Calculated properties

HSE run on AuSbO2 (space group R-3m), -1% biaxial strain in the (0001) plane finished: calculated E_g^dir = 2.529 eV
HSE run on Hg1 Mg1 Te2 (space group Pmn21, no. 31), +1.5% axial strain in the [010] direction finished: calculated E_g^dir = 1.299 eV, hole effective mass (harmonic mean over directions) = 0.255 m_e, strain energy = 0.937 meV atom⁻¹, uniaxial tensile stress (negative in compression) = 0.580 GPa